Simulation summary

DFT (LDA) predicts that AlGa6Mg [P4/mmm] (at a pressure of 5 GPa) has a DOS within ~0.2 eV of EF of 0.354 states/eV per atom.

DFT-r2SCAN gives InFe2Y2 [Cmmm] (+1.6% (010) biaxial strain) a DOS within ~0.2 eV of EF of 0.791 states/eV per atom, a strain-induced change in total energy of 4.630 meV per atom and a ⟨σ∥⟩ (tension positive) of 2.215 GPa.

mBEEF predicts that Al4W [I4/m] has a DOS within ~0.2 eV of EF of 0.492 states/eV per atom.

r²SCAN+rVV10 gives 1T-titanium ditelluride (uniaxially strained by -0.5% along [11-20]) a DOS within ~0.2 eV of EF of 0.419 states/eV per atom and an average electron speed at the Fermi level of 4.109 10⁵ m/s.

LDA+U predicts that LaPd3B [Pm-3m] (on the lattice of YbPd3B) has a DOS within ~0.2 eV of EF of 0.875 states/eV per atom.

DFT-r2SCAN predicts that Ag2CeN2 [P-3m1] (-2.4% biaxial strain in the (0001) plane) has a DOS within ~0.2 eV of EF of 0.220 states/eV per atom, a strain-induced change in total energy of 10.84 meV per atom and a ⟨σ∥⟩ (tension positive) of -4.554 GPa.

DFT-r2SCAN gives Ag2YbLiSb2 [P-3m1] (+3% equibiaxial strain in (0001), other strain components zero) (remark: doubtful: the average over energy may be far from the value at the Fermi level itself, and can even change the other way) a DOS within ~0.2 eV of EF of 1.195 states/eV per atom.

DFT (LDA) gives Pd3IrY2 [R-3m] a DOS within ~0.2 eV of EF of 0.776 states/eV per atom.